A Ga atom (neighbours O at 1.83, 1.86, 1.86 and 1.88 Å; nearest metal Zn at 3.08 Å; 4.58 Å from the defect) at an O vacancy (charge +1; the missing O was bonded to 1 In and 3 Zn; nearest metals Zn at 1.9 Å, Zn at 2.1 Å, In at 2.1 Å, Zn at 2.5 Å and Ga at 3.3 Å) in amorphous InGaZnO$_4$ was studied in HSE06 on r2SCAN geometries (remark: a learned potential made the glass; it may ionize in a larger cell; this form is never the stable one in HSE06), where its net s spin on the atom (in its PAW sphere) equals 0.007 electrons, its net p spin on the atom (in its PAW sphere) equals 0.005 electrons and its net d spin on the atom (in its PAW sphere) equals 0.001 electrons.